Task: estimate the DFT-PBEsol result for a neutral S monovacancy (V_S) (site 3 of 3) in Gd3CuSnS7 (P6_3, No. 173) (relative to the pure elements, supercell of 24 atoms).
Answer: defect formation energy 3.8 eV

Q: What does SevenNet-l3i5 (machine-learned potential) give for a neutral Nb monovacancy (V_Nb) in ordered ZrTa0.5Nb0.5N2 (P3m1, No. 156) (relative to the pure elements, supercell of 32 atoms)?
A: The defect formation energy is 2.8 eV.

Q: What does PET-OMat-S (machine-learned potential) give for a neutral Co antisite on the Ru site (Co_Ru) in LaRuCoB2 (I-4m2, No. 119) (relative to the pure elements, supercell of 25 atoms)?
A: The defect formation energy is 0.1 eV.

Task: estimate the DFT (LDA) result for a neutral H interstitial in K2MgCoH6 (P-3) (30-atom cell, from the pure elements) (remark: doubtful: it includes the strain energy of another functional's geometry).
Answer: defect formation energy -0.4 eV

Task: estimate the DFT-HSE06 result for a neutral Cd monovacancy (V_Cd) (next to 2 Se and 2 Te) in ordered Cd0.6Zn0.4Se0.8Te0.2 (Imm2, No. 44) (relative to the pure elements, supercell of 30 atoms) (remark: doubtful: it includes the strain energy of another functional's geometry).
Answer: defect formation energy 2.4 eV

Q: What does OFR2 give for a neutral Cd antisite on the Mg site (Cd_Mg) in ordered Mg0.4Cd0.6S (Imm2, No. 44) (relative to the pure elements, supercell of 30 atoms) (remark: doubtful: it includes the strain energy of another functional's geometry)?
A: The defect formation energy is 1.5 eV.

Task: estimate the DFT-PBEsol result for a neutral Ga monovacancy (V_Ga) (5-fold site) in Ca3Pt2Ga9 (C2/m, No. 12) (relative to the pure elements, supercell of 28 atoms).
Answer: defect formation energy 1.3 eV

Q: What does MACE-MPA-0+D3(BJ) (machine-learned potential) give for a neutral O monovacancy (V_O) (3-fold site) in TiCu3O4 (P2/m, No. 10) (relative to the pure elements, supercell of 32 atoms)?
A: The defect formation energy is 3.9 eV.

Q: What does vdW-DF give for a neutral Zr monovacancy (V_Zr) (13-fold site) in Sc3ZrO (Cm, No. 8) (relative to the pure elements, supercell of 30 atoms) (remark: doubtful: it includes the strain energy of another functional's geometry)?
A: The defect formation energy is 1.8 eV.

Task: estimate the DFT-HSE06 result for a neutral S monovacancy (V_S) (next to 2 Cd and 2 Mg) in MgCd5S2Te4 (Cm, No. 8) (relative to the pure elements, supercell of 24 atoms).
Answer: defect formation energy 3.4 eV

Task: estimate the DFT-HSE06 result for a neutral Pd monovacancy (V_Pd) in Ti4Nb3Pd (Pmmm, No. 47) (relative to the pure elements, supercell of 32 atoms) (remark: doubtful: it includes the strain energy of another functional's geometry).
Answer: defect formation energy 3.4 eV

Task: estimate the DFT-r2SCAN result for a neutral O vacancy (4-fold site) in SrNi2As2O8 (R-3) (52-atom cell, from the pure elements).
Answer: defect formation energy 2.1 eV

Q: What does WC give for a neutral N monovacancy (V_N) (next to 2 Ga and 2 In) in In2GaN3 (C222_1, No. 20) (relative to the pure elements, supercell of 24 atoms) (remark: doubtful: it includes the strain energy of another functional's geometry)?
A: The defect formation energy is 2.4 eV.

Task: estimate the DFT-HSE06 result for a neutral Pt monovacancy (V_Pt) in Sc4PtAu3 (Pmmm, No. 47) (relative to the pure elements, supercell of 32 atoms) (remark: doubtful: it includes the strain energy of another functional's geometry).
Answer: defect formation energy 2.8 eV

Task: estimate the r²SCAN+rVV10 result for neutral H at an interstitial site (H_i) in RbBeF3 (P2_12_12_1, No. 19) (relative to the pure elements, supercell of 40 atoms).
Answer: defect formation energy 2.4 eV

Task: estimate the DFT-HSE06 result for a neutral S monovacancy (V_S) (site 4 of 6) in Cd7S6Se (R3m, No. 160) (relative to the pure elements, supercell of 42 atoms) (remark: doubtful: it includes the strain energy of another functional's geometry).
Answer: defect formation energy 3.1 eV

Task: estimate the DFT-PBEsol result for a neutral Al antisite on the As site (Al_As) in ordered Ga0.5Al0.5As0.5Sb0.5 (P3m1, No. 156) (relative to the pure elements, supercell of 36 atoms).
Answer: defect formation energy 2.2 eV

Q: What does MS1 give for a neutral C monovacancy (v_C) in LaV2Si2C (P4/mmm, No. 123) (relative to the pure elements, supercell of 24 atoms) (remark: doubtful: it includes the strain energy of another functional's geometry)?
A: The defect formation energy is 1.0 eV.

Q: What does DFT-r2SCAN give for a neutral Zn-on-Sc antisite (5-fold site) in Sc2Zn2O5 (R3m) (36-atom cell, from the pure elements)?
A: The defect formation energy is 6.3 eV.

Task: estimate the PET-OMAD-S (machine-learned potential) result for a neutral Hf monovacancy (v_Hf) in Hf3VC4 (Pm-3m, No. 221) (relative to the pure elements, supercell of 32 atoms).
Answer: defect formation energy 8.3 eV

Q: What does DFT-PBEsol give for a neutral Ga monovacancy (V_Ga) in AgGaSe2O8 (C2/m, No. 12) (relative to the pure elements, supercell of 48 atoms)?
A: The defect formation energy is 6.8 eV.

Q: What does DFT-HSE06 give for a neutral N vacancy in NbMo3C2N2 (P-6m2) (32-atom cell, from the pure elements) (remark: doubtful: it includes the strain energy of another functional's geometry)?
A: The defect formation energy is 3.0 eV.

Task: estimate the SevenNet-l3i5+D3(BJ) (machine-learned potential) result for a neutral O monovacancy (V_O) (next to 3 Al and 1 Ti) in Al4TiGeO10 (Amm2, No. 38) (relative to the pure elements, supercell of 48 atoms).
Answer: defect formation energy 5.9 eV

Task: estimate the PET-OMat-S (machine-learned potential) result for a neutral P-on-As antisite (site 2 of 3) in Ga5Al2PAs6 (I-4m2) (28-atom cell, from the pure elements).
Answer: defect formation energy -0.1 eV